With Boltzmann equation in PET-OMat, on a structure that the potential relaxed and DFT didn't, we obtain for Cu$_3$HgAl$_2$Ta$_2$O$_{12}$ (Pn$\bar{3}$, cubic) (temperature: 300) an average lattice thermal conductivity at 300 K from the Boltzmann transport equation with a machine-learned potential of 4.37 W/mK, a largest principal value of the lattice thermal conductivity tensor at 300 K (machine learning interatomic potential, phonon BTE) of 4.37 W/mK, a phonon thermal conductivity κ$_{ph}$ in the direction where it is lowest, from the Boltzmann equation with an ML potential at 300 K of 4.37 W/mK, a κ$_L$,max/κ$_L$,min at 300 K (MLIP, BTE) of 1.00, a direction-averaged LTC in the isotopically pure limit at 300 K (MLP-based phonon BTE) of 4.39 W/mK and a mean frequency-normalised phonon linewidth at 300 K from MLIP-based Boltzmann transport of 1.74 %. With Boltzmann equation in PET-MAD, on a structure that the potential relaxed and DFT didn't, we obtain for GaAl$_2$As$_3$ (I$\bar{4}$m2, tetragonal) (temperature: 300) an average lattice thermal conductivity at 300 K from the Boltzmann transport equation with a machine-learned potential of 40.79 W/mK, a largest principal value of the lattice thermal conductivity tensor at 300 K (machine learning interatomic potential, phonon BTE) of 44.14 W/mK, a phonon thermal conductivity κ$_{ph}$ in the direction where it is lowest, from the Boltzmann equation with an ML potential at 300 K of 34.09 W/mK, a κ$_L$,max/κ$_L$,min at 300 K (MLIP, BTE) of 1.29, a direction-averaged LTC in the isotopically pure limit at 300 K (MLP-based phonon BTE) of 41.32 W/mK and a mean frequency-normalised phonon linewidth at 300 K from MLIP-based Boltzmann transport of 0.37 %. Calculations on LiMgAlF$_6$ (P312, trigonal) (temperature: 300) with Boltzmann equation in PET-MAD, on a structure that the potential relaxed and DFT didn't yield an average lattice thermal conductivity at 300 K from the Boltzmann transport equation with a machine-learned potential of 7.33 W/mK, a largest principal value of the lattice thermal conductivity tensor at 300 K (machine learning interatomic potential, phonon BTE) of 9.23 W/mK, a phonon thermal conductivity κ$_{ph}$ in the direction where it is lowest, from the Boltzmann equation with an ML potential at 300 K of 6.38 W/mK, a κ$_L$,max/κ$_L$,min at 300 K (MLIP, BTE) of 1.45, a direction-averaged LTC in the isotopically pure limit at 300 K (MLP-based phonon BTE) of 7.36 W/mK and a mean frequency-normalised phonon linewidth at 300 K from MLIP-based Boltzmann transport of 2.30 %. With Boltzmann equation in PET-MAD, on a structure that the potential relaxed and DFT didn't, we obtain for CsHgGaTe$_3$ (C2/c, monoclinic) (temperature: 300) an average lattice thermal conductivity at 300 K from the Boltzmann transport equation with a machine-learned potential of 0.34 W/mK, a largest principal value of the lattice thermal conductivity tensor at 300 K (machine learning interatomic potential, phonon BTE) of 0.41 W/mK, a phonon thermal conductivity κ$_{ph}$ in the direction where it is lowest, from the Boltzmann equation with an ML potential at 300 K of 0.22 W/mK, a κ$_L$,max/κ$_L$,min at 300 K (MLIP, BTE) of 1.81, a direction-averaged LTC in the isotopically pure limit at 300 K (MLP-based phonon BTE) of 0.35 W/mK and a mean frequency-normalised phonon linewidth at 300 K from MLIP-based Boltzmann transport of 5.20 %.